First-principles data

When Cr(i) diffusion in TiSi2 (Cmcm) (axes a < c < b) is calculated with r²SCAN, the Bader charge of Cr in the lowest-energy configuration is -0.47 e, the magnetic moment of the chromium atom in the minimum-energy configuration is 0 Bohr magnetons, the ground-state relaxation volume is 20.8 Å^3, the shortest Cr-Si distance in the lowest-energy state is 2.17 Å and the shortest Cr-Ti distance in the lowest-energy state is 2.59 Å.

When the Cr(i) defect in CoSi2 (Fm-3m) is calculated with r²SCAN, the Bader charge on Cr is 0.66 e, the local magnetic moment on Cr is 1.91 Bohr magnetons, the trace of the relaxation volume tensor is 6.9 Å^3, the nearest Cr–Si separation is 2.44 Å and the nearest Cr–Co separation is 2.61 Å.

When vacancy-assisted Cr migration in TaN (P-62m) (on Ta's site, paired with a vacancy of Ta) is calculated with r²SCAN, the Bader charge of Cr in the lowest-energy configuration is 1.07 e, the magnetic moment of the chromium atom in the minimum-energy configuration is 2.00 Bohr magnetons, the ground-state relaxation volume is -6.2 Å^3 and the shortest Cr-N distance in the lowest-energy state is 1.94 Å.

When Cr solute atom at an Re lattice site near the I2 SF on (0001) of Re (P6_3/mmc) is calculated with r²SCAN, the chromium Bader net charge at the nearest site to the fault plane is 0.74 e, the nearest-neighbour distance of Cr at the site closest to the fault plane is 2.715 Å, the QTAIM charge of Cr at a site remote from the fault is 0.75 e, the dNN(Cr) far from the fault is 2.728 Å and the V_rel (far from the fault) is -1.4 Å^3.